Calculated properties

formula	case	theory	remark	Em of the Mo–vacancy complex on Ru sites, ∥ [2-1-10] [eV]	Em of the Mo–vacancy complex on Ru sites, ∥ [01-10] [eV]
Mo diffusion along the coincidence interface of Ru(0001) with Ti-terminated TiN(111)	16:13 coincidence cell, rotation angle 13.9°, TiN strained by 0.3% and 0.3%	r2SCAN meta-GGA	this method missed its lab check; an idealized interface	2.52	2.52